HSE06 hybrid DFT run on β-SiC, V_C-N_C associate, 3C polytype, charge 0, spin 1/2, about Cs symmetry, nucleus: Si with 3 C at 1.87 to 1.92 Å and 1 Si at 2.64 Å, with the most spin, mean of 2 alike (remark: the isotropic part lacks core polarization) finished: Si-29 contact hyperfine constant = -223 MHz, axial spin-dipolar term b of the ²⁹Si A-tensor (A∥ = a_iso + 2b) = -29.4 MHz
CCSD(T)//ωB97X-D3(BJ) run on gas-phase dissociative ionization e⁻ + InEt → In⁺ + C2H5 + 2 e⁻ (remark: not checked against measurements) finished: thermodynamic threshold (T = 0 K) = 7.71 eV
r2SCAN meta-GGA run on a-InGaZnO4 model prepared by cooling at 3 K/ps, In atom (with a share of the trapped electrons; neighbours O at 2.11, 2.21, 2.23 and 2.35 Å; nearest metal Zn at 2.58 Å; 2.5 Å from the defect) at interstitial H (charge -1; as a hydroxyl; nearest metals In at 2.5 Å, In at 2.5 Å, In at 2.7 Å, Zn at 2.8 Å and Zn at 2.8 Å) (remark: not checked against measurements; a learned potential made the glass; it may ionize in a larger cell; metals trap two of the electrons, and in HSE06 such forms are almost never as stable as charge +1; includes a lasting rearrangement of the glass; without the cell's charged background, about 0.2 eV higher per unit of positive charge; with the core hole its sign may differ) finished: initial-state chemical shift of the In 1s binding energy from its mean in the defect-free film = 0.02 eV, In 1s binding energy shift in the initial-state approximation, relative to the same atom without the defect = 0.55 eV
optB86b-vdW on r2SCAN geometries run on TiC (space group Fm-3m), Pt on C's site, rich limits set by the pure elements or spontaneous vacancies, ignoring other compounds (remark: not checked against measurements) finished: solution energy of Pt under Ti-rich conditions, relative to bulk Pt = 3.88 eV, solution energy of Pt under C-rich conditions, relative to bulk Pt = 4.74 eV